First-principles data

1. Ag (silver) in No. 225, freestanding 1.19-nm-thick (111)-oriented thin film, 5-atomic-layer slab, ordered Cl adsorption on the top side at 6.9 × 10¹⁴ atoms/cm², conduction along [10-1] at 300 K, site-projected within atomic spheres: r2SCAN (remark: the adsorbed atoms are so close that they probably repel and overlap) fraction of the ballistic conductance carried by the adsorbed Cl atoms 9.1 %, layer-resolved ballistic conductance fraction (layer 1 from the top) 14.1 %, layer-resolved ballistic conductance fraction (layer 2 from the top) 18.6 %, layer-resolved ballistic conductance fraction (layer 3 from the top) 19.9 %, layer-resolved ballistic conductance fraction (layer 4 from the top) 19.4 %, layer-resolved ballistic conductance fraction (layer 5 from the top) 18.9 %
2. Al₃Ti (titanium trialuminide) in No. 139, freestanding 2.97-nm-thick (112)-oriented thin film, TiAl3-type structure, 13 atomic layers, 300 K, conduction along [11-1], from projections on atomic spheres: r2SCAN (remark: magnetic here, unlike the bulk, perhaps spuriously; functionals differ widely on its moments) proportion of the total ballistic conductance G_bal on the Al and Ti atoms of plane 7 from the top 7.4 %, proportion of the total ballistic conductance G_bal on the Al and Ti atoms of plane 8 from the top 7.7 %, proportion of the total ballistic conductance G_bal on the Al and Ti atoms of plane 9 from the top 7.6 %, proportion of the total ballistic conductance G_bal on the Al and Ti atoms of plane 10 from the top 7.0 %, proportion of the total ballistic conductance G_bal on the Al and Ti atoms of plane 11 from the top 6.8 %, proportion of the total ballistic conductance G_bal on the Al and Ti atoms of plane 12 from the top 7.1 %
3. TiAl (titanium aluminide) in No. 123, freestanding 1.83-nm-thick (110)-oriented thin film, four-atom-cell Miller indices, 13-layer film, Al termination top and bottom, 300 K, current direction [1-10], atomic-sphere projected: r2SCAN (remark: magnetic here, unlike the bulk, perhaps spuriously; functionals differ widely on its moments) fraction of the ballistic conductance carried by layer 1 from the top (Al) 1.6 %, fraction of the ballistic conductance carried by layer 2 from the top (Ti) 16.7 %, fraction of the ballistic conductance carried by layer 3 from the top (Al) 0.9 %, fraction of the ballistic conductance carried by layer 4 from the top (Ti) 12.9 %, fraction of the ballistic conductance carried by layer 5 from the top (Al) 0.9 %, fraction of the ballistic conductance carried by layer 6 from the top (Ti) 16.6 %
4. IrSi (iridium monosilicide) in No. 62, freestanding 3.14-nm-thick (001)-oriented thin film, atomic layers: 40, termination: Si on Ir (both surfaces), as-cut outer layer spacing: 0.89 Å, temperature: 300 K, current direction: [010], projection: atomic spheres: r2SCAN fraction of the ballistic conductance carried by layer 7 from the top (Ir) 4.5 %, fraction of the ballistic conductance carried by layer 8 from the top (Si) 0.4 %, fraction of the ballistic conductance carried by layer 9 from the top (Si) 0.3 %, fraction of the ballistic conductance carried by layer 10 from the top (Ir) 3.6 %, fraction of the ballistic conductance carried by layer 11 from the top (Ir) 4.0 %, fraction of the ballistic conductance carried by layer 12 from the top (Si) 0.3 %
5. NiSi in Pnma, free-standing 3 nm thick (010) film, 18 atomic layers, with 3.5 N atoms/nm² adsorbed in an ordered layer on the top face, 300 K, current along [100], by projection on atomic spheres: r2SCAN proportion of the total ballistic conductance G_bal on the Ni and Si atoms of plane 6 from the top 5.7 %, proportion of the total ballistic conductance G_bal on the Ni and Si atoms of plane 7 from the top 5.7 %, proportion of the total ballistic conductance G_bal on the Ni and Si atoms of plane 8 from the top 5.6 %, proportion of the total ballistic conductance G_bal on the Ni and Si atoms of plane 9 from the top 5.6 %, proportion of the total ballistic conductance G_bal on the Ni and Si atoms of plane 10 from the top 5.6 %, proportion of the total ballistic conductance G_bal on the Ni and Si atoms of plane 11 from the top 5.7 %
6. CoSi (cobalt monosilicide) in No. 198, freestanding 1.75-nm-thick (100)-oriented thin film, 32 atomic layers, Co/Si termination on both surfaces, each cut 0.87 Å above the next Co/Si layer, ordered F adlayer on the top surface at 5.2 atoms/nm², T = 300 K, transport along the higher-conductance in-plane <100> direction, projected onto atomic spheres: r2SCAN (remark: magnetic here, unlike the bulk, perhaps spuriously; functionals differ widely on its moments) fraction of the ballistic conductance carried by layer 24 from the top (Co) 6.0 %, fraction of the ballistic conductance carried by layer 25 from the top (Co) 6.5 %, fraction of the ballistic conductance carried by layer 26 from the top (Si) 0.5 %, fraction of the ballistic conductance carried by layer 27 from the top (Si) 0.4 %, fraction of the ballistic conductance carried by layer 28 from the top (Co) 6.1 %, fraction of the ballistic conductance carried by layer 29 from the top (Co) 11.2 %